First-principles data

Calculations on PdAg in No. 187 with HSE06 (remark: doubtful: it includes the strain energy of another functional's geometry) yield a heat of formation of -0.10 eV per atom. With AM05, we obtain for ordered Zn₀.₅Cd₀.₅Se in No. 31 (remark: doubtful: it includes the strain energy of another functional's geometry) a heat of formation of -0.57 eV per atom.